Calculated properties

InSn3O (Pm-3m, no. 221), +2% biaxial strain in the (001) plane by HSE06 -> volume 23.5 Å³/atom
Cs3SbTe3 (R3m) by r²SCAN -> volume 48.6 Å³/atom
KRb3I8 (Cm, no. 8) by rev-vdW-DF2 -> volume 49.7 Å³/atom
HgPb5Se6 (C2/m, no. 12) by optPBE-vdW -> volume 29.6 Å³/atom
Sr2SiO4 (P21/m, no. 11) by HSE06 -> volume 14.9 Å³/atom
ScInAlN3 (P3m1), at 8 GPa by PET-OMAD-S (machine-learned potential) -> volume 10.3 Å³/atom
CuAg2Mg (I4/mmm, no. 139), +2.4% biaxial strain in the (110) plane by HSE06 -> volume 17.0 Å³/atom
Ru2MoNb3 (Cmmm, no. 65) by PBEsol -> volume 15.7 Å³/atom
AgScSe2 (P-421m, no. 113) by r2SCAN+D3(BJ)-ATM -> volume 21.6 Å³/atom
CuAlTe2 (I-42d), at 1 GPa by PET-OMAD-S (machine-learned potential) -> volume 26.5 Å³/atom
Al3NiHf2 (R-3m, no. 166) by OFR2 -> volume 15.9 Å³/atom
ZnHg2Cd2Se5 (R3m, no. 160) by r2SCAN+D3(BJ)-ATM+SOC -> volume 27.4 Å³/atom